Within r2SCAN on r2SCAN+rVV10 geometries, a Pca2_1 Hf0.5Zr0.5O2 (111) slab in vacuum (5 cation layers) (polar axis c, Hf and Zr in alternate planes, with 4 × (O added as a peroxide) on each face per 45 Å² cell) (remark: not checked against measurements; includes the effect of the field from its faces' net charge) is found to have a slab energy in excess of the bulk crystal and free O2 at 0 K, divided by the total area of both surfaces of 2.226 J/m^2, an excess energy over the bulk monoclinic (P21/c) polymorph and free O2 molecules at 0 K of 685.2 meV per cation and a peroxide formation energy per added O, referenced to the clean slab and O2 (negative = exothermic) of 0.575 eV.

Within one-shot HSE06 on r2SCAN+rVV10 orbitals and geometries, an m-HfO2 (101) slab in vacuum (P21/c, 3 cation layers) (bare) (remark: not checked against measurements; the film left that phase as it relaxed, and what it became depends on the search) is found to have a surface excess energy per unit area relative to the parent crystal, averaged over both sides of 1.401 J/m^2 and an energy with respect to the bulk monoclinic (P21/c) phase of 1190.4 meV per cation.

Within LDA on r2SCAN+rVV10 geometries, a free-standing (001) film of 6 cation layers cut from polar orthorhombic (Pca21) ZrO2 (polar axis c, with 1 × (3 O replaced by 2 N) on each face per 27 Å² cell, faces named by its polarization as cut) (remark: not checked against measurements; the film left that phase as it relaxed, and what it became depends on the search) is found to have a surface excess energy per unit area, averaged over the top and bottom surfaces and referenced to the crystal and free NH3 and H2O at 0 K of 4.885 J/m^2, an excess energy over the bulk monoclinic (P21/c) polymorph and free NH3 and H2O molecules at 0 K of 1396.6 meV per cation and an electron potential energy in vacuum outside the positive polar surface minus that outside the negative one of 0.47 eV.